Co4PdPt (space group Cm) by BEEF-vdW → average DOS within approximately ±0.2 eV of the Fermi level 1.010 states/eV per atom, spin polarisation in the vicinity of the Fermi level -73.47 %, highest spin magnetic moment among all atomic sites 1.819 μ_B
MgMn3Se2Te2 (space group P3m1) by PET-OMat-S (machine-learned potential) → mean atomic volume 29.6 Å^3/atom
GeBiSbTe4 (space group Cm) by r2SCAN+rVV10 → a-axis length 28.90 Å, b 4.263 Å, lattice constant c 7.399 Å, theoretical density 6.681 g/cm^3, average nearest-neighbor distance 2.978 Å, lattice angle β of the conventional cell 94.81 °
MgBi2O4 (space group C2/m) by DFT (r2SCAN) → electron band mass 0.66 m0
orthorhombic CaCdTi4O8 (space group Amm2, No. 38) by BEEF-vdW (remark: doubtful: it includes the strain energy of another functional's geometry) → E_f -2.67 eV per atom
tetragonal Sc4Sb2PTe (space group P4/mmm, No. 123) by DFT-PBEsol (remark: without LO-TO splitting) → ω_max(Γ) 259 1/cm
rhombohedral Fe4CoSn2 (space group R-3m, No. 166), at 12 GPa by DFT (r2SCAN) → a-axis length 4.164 Å, lattice constant c 18.35 Å, theoretical density 9.393 g/cm^3, average nearest-neighbor distance 2.450 Å, minimum distance from Sn to its nearest neighbors 2.571 Å, maximum first-shell Sn–neighbour separation r_max 3.132 Å
hexagonal Hf2AlO (space group P63/mmc, No. 194) by r2SCAN+rVV10 → E_f -1.46 eV per atom
B2 WMo (space group Pm-3m), +2% biaxial strain in the (001) plane by DFT (r2SCAN) → mean atomic volume 16.2 Å^3/atom
La3Rh4Ge4 (space group Immm), -3% biaxial strain in the (001) plane by DFT (r2SCAN) → average DOS within approximately ±0.4 eV of the Fermi level 0.483 states/eV per atom, energy relative to the unstrained structure 21.15 meV per atom, average in-plane stress (tensile positive) -5.633 GPa
orthorhombic WV2C (space group Cmcm, No. 63) by PBEsol+DMFT → maximum PM-phase persistent d-shell moment 0.000 μ_B, instantaneous d-shell moment (maximum over sites) 1.758 μ_B, quasiparticle mass enhancement 1.127
tetragonal SrCaCoMoO6 (space group P42/m, No. 84) by DFT (r2SCAN) → average DOS within approximately ±0.4 eV of the Fermi level 0.180 states/eV per atom, highest spin magnetic moment among all atomic sites 2.679 μ_B, relative energy E_rel (reference: I-4 ordering) 5.417 meV per atom
monoclinic ZrMnO4 (space group P21/c, No. 14), at 3 GPa by DFT-PBEsol → magnetization M 0.00 μB/atom
tetragonal HfGeO4 (space group I-4m2, No. 119), on the lattice of TiGeO4 by M08-HX → computed smallest direct gap 9.428 eV
Pu (space group P21/m) by PBEsol+SOC (remark: doubtful) → magnetization M 0.06 μB/atom
W4AuGeC2 (space group P-6m2) by DFT-PBEsol → average DOS within approximately ±0.2 eV of the Fermi level 0.550 states/eV per atom, Voigt–Reuss–Hill shear modulus 88.36 GPa, Hill Young's modulus EH 237.9 GPa, elastic stiffness constant C11 365.3 GPa, elastic stiffness constant C12 162.8 GPa, elastic stiffness constant C13 227.6 GPa
hexagonal VTe2 (space group P63mc, No. 186), +2.25% biaxial strain in the (0001) plane by r2SCAN+rVV10 → computed bandgap 0.00 eV
monoclinic Mg2SnGe2O8 (space group C2/m, No. 12) by DFT-PBEsol → mean atomic volume 11.0 Å^3/atom
monoclinic Ca2Ag7AuP4 (space group Pm, No. 6), +1.2% biaxial strain in the (001) plane by hybrid DFT (HSE06) → average DOS within approximately ±0.4 eV of the Fermi level 0.101 states/eV per atom
Sc2S2Se (space group Immm), +3% shear strain between [001] and [100] by WC → hole eff. mass (directional harmonic avg.) 0.327 m0
tetragonal GeSe2 (space group I-42d, No. 122) by DFT (LDA) (remark: doubtful: it relaxed to a cell whose proportions differ from the given one's by over 8%) → electron band mass 0.44 m0
C6H8B2Te4 (space group P-1), at 1 GPa by rVV10 → mean atomic volume 15.0 Å^3/atom
tetragonal La2RhIn4Ge2 (space group I4/mmm, No. 139) by DFT-PBEsol → mean atomic volume 23.6 Å^3/atom
hexagonal BiSF (space group P63mc, No. 186) by r2SCAN+D3(BJ) → B0 58 GPa